DFT results

one Sn adatom on free-standing monolayer 1H-MoS2 carrying a columnar O double substitution of S
functional: HSE06+rVV10 on r2SCAN+rVV10 geometries
remark: the same calculation in r2SCAN+rVV10 missed its lab check
binding energy at the global-minimum site with respect to the free atom, positive if bound: 1.35 eV
transition-state energy for penetration relative to the free atom: 3.39 eV
relative energy of the deepest site (zero: adatom on pristine sheet): -0.20 eV
transition-state energy for passing through the sheet, relative to an adatom on the pristine sheet: 4.55 eV